Computed values

[transition-state theory on rev-vdW-DF2//r²SCAN+rVV10] a-SiO₂ with an OH site density of 4.1 sites/nm², HfCl4 adsorbed on a full inhibitor layer of phenylphosphonic acid (bound by PhPO3H2 + OH* → PC6H6O3* + H2O; 3.4 per nm²), surface cell area 1.45 nm², p = 10 Pa (remark: not checked against measurements; one patch of a glass that a learned potential made; the slab has a lower form; with estimated vibrations): log10 θeq of the intact molecule at 250 °C, neglecting reactions = -2.7
[transition-state theory on rev-vdW-DF2//r²SCAN+rVV10] TiN(100) (clean surface), H2 adsorbed on a full inhibitor layer of butyltrihydroxysilane (bound by Si(nBu)(OH)3 → SiC4H11O3* + ½ H2; 5.6 per nm²), surface cell area 1.78 nm², p = 10 Pa (remark: r2SCAN+rVV10 missed its lab check on layers' densities and losses): log10 θeq of the intact molecule at 250 °C, neglecting reactions = -6.7
[transition-state theory on r²SCAN+rVV10] Cl-terminated monoclinic HfO₂(1̄11) (2.3 terminal and 6.9 bridging Cl nm⁻²), MoO2Cl2 adsorbed, surface cell area 1.31 nm², p = 10 Pa (remark: not checked against measurements; includes the strain of a crowded layer): log10 θeq of the intact molecule at 250 °C, neglecting reactions = -8.8
[transition-state theory on optB88-vdW//r²SCAN+rVV10] bare Cu(110), tetrakis(dimethylamido)hafnium adsorbed on a full inhibitor layer of aniline (bound by aniline → C6H6N* + ½ H2; 3.7 per nm²), 1.08 nm² cell, gas at 10 Pa (remark: not checked against measurements; with estimated vibrations): log10 θeq of the intact molecule at 250 °C, neglecting reactions = -6.3
[transition-state theory on r²SCAN+rVV10] W(110), with half a layer of O in threefold hollows (2×1), MoO2Cl2 adsorbed on a full inhibitor layer of aniline (bound by aniline → C6H6N* + ½ H2; 3.5 per nm²), 1.70 nm² cell, gas at 10 Pa (remark: not checked against measurements; with estimated vibrations): log10 θeq of the intact molecule at 400 °C, neglecting reactions = -10.2
[transition-state theory on optB88-vdW//r²SCAN+rVV10] amorphous Si3N4 with 4.3 NH2 and 4.3 NH per nm², MoCl5 adsorbed on a full inhibitor layer of phenol (bound by phenol → C6H5O* + H*; 1.7 per nm²), 1.16 nm² cell, gas at 10 Pa (remark: not checked against measurements; one patch of a glass that a learned potential made; the slab has a lower form; with estimated vibrations): log10 θeq of the intact molecule at 400 °C, neglecting reactions = -2.6
[transition-state theory on optB88-vdW//r²SCAN+rVV10] bare Ru(0001), tetrakis(dimethylamido)hafnium adsorbed on a full inhibitor layer of p-toluidine (bound by toluidine → C7H8N* + ½ H2; 1.9 per nm²), 1.57 nm² cell, gas at 10 Pa (remark: not checked against measurements; with estimated vibrations): log10 θeq of the intact molecule at 250 °C, neglecting reactions = -6.3
[transition-state theory on optB88-vdW//r²SCAN+rVV10] clean Mo(110) surface, AlCl3 adsorbed on a full inhibitor layer of butanethiol (bound by BuSH → C4H9S* + ½ H2; 5.9 per nm²), less one molecule per cell,, surface cell area 1.54 nm², p = 10 Pa (remark: not checked against measurements; it binds more strongly between the inhibitors; with estimated vibrations): log10 θeq of the intact molecule at 250 °C, neglecting reactions = -7.1
[transition-state theory on HSE06-D3(BJ)//r²SCAN+rVV10] a-MoO₃ with 4.1 OH/nm² (Mo native oxide model), tetrakis(dimethylamido)hafnium adsorbed on a full inhibitor layer of bis(dimethylamino)dimethylsilane (bound by SiMe2(NMe2)2 + H* → SiC4H12N* + C2H7N; 2.0 per nm²), surface cell area 1.46 nm², p = 10 Pa (remark: not checked against measurements; one patch of a glass that a learned potential made; with estimated vibrations): log10 θeq of the intact molecule at 250 °C, neglecting reactions = -5.9
[transition-state theory on ωB97M-V//r²SCAN+rVV10] silicon (100)-(2×1) surface in which every dimer carries one NH₂ group and one hydrogen atom (NH₂ always on the same side of the row), tricarbonyl(2,3-dimethylbutadiene)ruthenium adsorbed, surface cell area 1.18 nm², p = 10 Pa (remark: not checked against measurements): log10 θeq of the intact molecule at 250 °C, neglecting reactions = -8.4
[transition-state theory on HSE06-D3(BJ)//r²SCAN+rVV10] bare amorphous Al₂O₃ surface, tricarbonyl(trimethylenemethane)ruthenium adsorbed on a full inhibitor layer of aniline (bound by aniline → C6H6N* + H*; 2.7 per nm²), surface cell area 1.11 nm², p = 10 Pa (remark: not checked against measurements; one patch of a glass that a learned potential made; with estimated vibrations): log10 θeq of the intact molecule at 250 °C, neglecting reactions = -4.1